Formula, System, Functional, Remark, Result
amorphous HfO2 with 6.7 OH per 100 Å² of surface, "reaction [C4H10O3P]H* + MoCl5 → [C4H10O3P]MoCl4* + HCl at a full inhibitor layer of butylphosphonic acid (bound by BuPO3H2 + OH* → PC4H10O3* + H2O; 3.3 per nm²), 1.19 nm² slab cell, gas phase at 10 Pa", transition-state theory on rev-vdW-DF2//r2SCAN+rVV10, not checked against measurements; an unconfirmed saddle; one patch of a glass that a learned potential made; with estimated vibrations, decadic logarithm of the rate coefficient in s⁻¹ for reaction out of the adsorbed state at 400 °C 6.3
"monoclinic ZrO2(-111), hydroxylated (4.5 bridging OH per nm²)", "reaction Hacac → acac* + H* (by O-H scission; Hacac = acetylacetone (enol)), 1.33 nm² slab cell, gas phase at 10 Pa", transition-state theory on rev-vdW-DF2//r2SCAN+rVV10, this method missed its lab check on sticking probabilities; a lower path may exist, decadic logarithm of the rate coefficient in s⁻¹ for reaction out of the adsorbed state at 250 °C 12.0
a-WO3 with 4.1 OH/nm² (W native oxide model), "reaction Ru(dmbd)(CO)3 → C9H9O3Ru* + H* (by C-H scission; Ru(dmbd)(CO)3 = tricarbonyl(2,3-dimethylbutadiene)ruthenium), 1.46 nm² slab cell, gas phase at 10 Pa", transition-state theory on HSE06-D3(BJ)//r2SCAN+rVV10, r2SCAN+rVV10 missed its lab check on sticking probabilities; one patch of a glass that a learned potential made; with estimated vibrations, decadic logarithm of the rate coefficient in s⁻¹ for reaction out of the adsorbed state at 250 °C -3.7
"dehydrated a-SiO2 (1.4 free OH nm⁻², strained and exposed Si)", "reaction PH3 → PH2* + H* (opening one of the surface's Si-O bonds), 1.45 nm² slab cell, gas phase at 10 Pa", transition-state theory on HSE06-D3(BJ)//r2SCAN+rVV10, r2SCAN+rVV10 missed its lab check on sticking probabilities; one patch of a glass that a learned potential made; the slab has a lower form; with estimated vibrations, decadic logarithm of the rate coefficient in s⁻¹ for reaction out of the adsorbed state at 250 °C 3.6
native-oxide model for ruthenium consisting of a disordered RuO2 layer on Ru(0001) with 3.8 OH per square nanometre, "reaction MoOCl4 → MoOCl3* + Cl*, 1.57 nm² slab cell, gas phase at 10 Pa", transition-state theory on rev-vdW-DF2//r2SCAN+rVV10, this method missed its lab check on sticking probabilities; a lower path may exist; a structure isn't fully relaxed; includes a rearrangement of the surface; its electronic state is in doubt; one patch of a glass that a learned potential made; with estimated vibrations, decadic logarithm of the rate coefficient in s⁻¹ for reaction out of the adsorbed state at 250 °C 3.2
amorphous Si3N4 surface with 4.3 NH2 nm⁻² and 4.3 NH nm⁻², "reaction N-H* + Ru(tmm)(CO)3 → N-Ru(CO)3(tmm·H)* (Ru(tmm)(CO)3 = tricarbonyl(trimethylenemethane)ruthenium) at a full inhibitor layer of benzotriazole (bound by benzotriazole + NH2* → C6H4N3* + NH3; 3.4 per nm²), less one molecule per cell,, 1.16 nm² slab cell, gas phase at 10 Pa", transition-state theory on ωB97M-V//r2SCAN+rVV10, "not checked against measurements; from a constrained structure, not a true saddle; its edge-sharing tetrahedra may be unusually reactive; one patch of a glass that a learned potential made; the slab has a lower form; the true top may be higher; with estimated vibrations", decadic logarithm of the rate coefficient in s⁻¹ for reaction out of the adsorbed state at 250 °C -0.6
bare Ru(0001) surface, "reaction [C4H9S]* + Hf(NO3)4 → NO3* + [C4H9S]Hf(NO3)3 at a full inhibitor layer of butanethiol (bound by BuSH → C4H9S* + ½ H2; 5.7 per nm²), less one molecule per cell,, 1.57 nm² slab cell, gas phase at 10 Pa", transition-state theory on optB88-vdW//r2SCAN+rVV10, "not checked against measurements; from a constrained structure, not a true saddle; the adsorbed precursor is ionized, so this holds only at about one per cell; the top may be a constrained point on the way into the layer; with estimated vibrations", decadic logarithm of the rate coefficient in s⁻¹ for reaction out of the adsorbed state at 250 °C 2.2
bare W(110) surface, "reaction Hthd → thd* + H* (by O-H scission; Hthd = 2,2,6,6-tetramethyl-3,5-heptanedione (enol)), 1.48 nm² slab cell, gas phase at 10 Pa", transition-state theory on optB88-vdW//r2SCAN+rVV10, r2SCAN+rVV10 missed its lab check on sticking probabilities; with estimated vibrations, decadic logarithm of the rate coefficient in s⁻¹ for reaction out of the adsorbed state at 250 °C 5.2
"H/O/TiN(111) with a full O layer on the next-layer N sites and an H:O ratio of 1:3, H sitting on O", "reaction O-H* + MoOF4 → O-MoF4(OH)*, 0.93 nm² slab cell, gas phase at 10 Pa", transition-state theory on rev-vdW-DF2//r2SCAN+rVV10, this method missed its lab check on sticking probabilities; crowded by its periodic images; the adsorbed molecule is an ion, decadic logarithm of the rate coefficient in s⁻¹ for reaction out of the adsorbed state at 250 °C 9.4
bare Cu(111), "reaction Ru(EtCp)2 → Ru(EtCp)* + EtCp* (Ru(EtCp)2 = bis(ethylcyclopentadienyl)ruthenium), 0.88 nm² cell, gas at 10 Pa", transition-state theory on optB88-vdW//r2SCAN+rVV10, "r2SCAN+rVV10 missed its lab check on sticking probabilities; from a constrained structure, not a true saddle; with estimated vibrations", decadic logarithm of the rate coefficient in s⁻¹ for reaction out of the adsorbed state at 250 °C 4.6
amorphous Al2O3 with 7.2 OH per 100 Å² of surface, "reaction O-H* + MoCl5 → O-MoCl4* + HCl at a full inhibitor layer of butyl(dimethylamino)dimethylsilane (bound by SiMe2(nBu)(NMe2) + H* → SiC6H15* + C2H7N; 2.7 per nm²), 1.11 nm² slab cell, gas phase at 10 Pa", transition-state theory on optB88-vdW//r2SCAN+rVV10, "not checked against measurements; a higher saddle may lie on the way; from a constrained structure, not a true saddle; one patch of a glass that a learned potential made; the slab has a lower form; with estimated vibrations", decadic logarithm of the rate coefficient in s⁻¹ for reaction out of the adsorbed state at 400 °C -14.0
native copper oxide modeled as Cu2O(100) with 5.6 bridging OH nm⁻², "reaction WF6 → WF5* + F* (with one of the surface's OH pulled off it and onto the W in the product's settled form, so that the unit has no bond to the surface), 1.43 nm² slab cell, gas phase at 10 Pa", transition-state theory on optB88-vdW//r2SCAN+rVV10, r2SCAN+rVV10 missed its lab check on sticking probabilities; a lower path may exist; with estimated vibrations, decadic logarithm of the rate coefficient in s⁻¹ for reaction out of the adsorbed state at 250 °C 6.2
bare Co(0001) surface, "reaction [C5H14NSi]* + Ru(EtCp)2 → EtCp* + [C5H14NSi]Ru(EtCp)* (Ru(EtCp)2 = bis(ethylcyclopentadienyl)ruthenium) at a full inhibitor layer of (dimethylamino)trimethylsilane (bound by SiMe3(NMe2) → SiC5H14N* + ½ H2; 2.0 per nm²), less one molecule per cell,, 1.47 nm² slab cell, gas phase at 10 Pa", transition-state theory on optB88-vdW//r2SCAN+rVV10, "not checked against measurements; from a constrained structure, not a true saddle; with estimated vibrations", decadic logarithm of the rate coefficient in s⁻¹ for reaction out of the adsorbed state at 250 °C -25.7
amorphous Ta2O5 with 4.7 OH per 100 Å² of surface, "reaction [C2H3O2]H* + Ru(EtCp)2 → [C2H3O2]Ru(EtCp)* + EtCpH (Ru(EtCp)2 = bis(ethylcyclopentadienyl)ruthenium) at a full inhibitor layer of acetic acid (bound by AcOH + OH* → C2H3O2* + H2O; 3.9 per nm²), less one molecule per cell,, 1.27 nm² slab cell, gas phase at 10 Pa", transition-state theory on ωB97M-V//r2SCAN+rVV10, "not checked against measurements; from a constrained structure, not a true saddle; one patch of a glass that a learned potential made; the slab has a lower form; with estimated vibrations", decadic logarithm of the rate coefficient in s⁻¹ for reaction out of the adsorbed state at 250 °C -13.0
amorphous TiO2 with 4.1 OH per 100 Å² of surface, "reaction O-[C4H12NSi]* + MoCl5 → O-MoCl4* + [C4H12NSi]Cl* at a full inhibitor layer of bis(dimethylamino)dimethylsilane (bound by SiMe2(NMe2)2 + H* → SiC4H12N* + C2H7N; 2.0 per nm²), 1.46 nm² slab cell, gas phase at 10 Pa", transition-state theory on HSE06-D3(BJ)//r2SCAN+rVV10, "not checked against measurements; its electronic state is in doubt; one patch of a glass that a learned potential made; the adsorbed precursor is ionized, so this holds only at about one per cell; with estimated vibrations", decadic logarithm of the rate coefficient in s⁻¹ for reaction out of the adsorbed state at 400 °C 7.1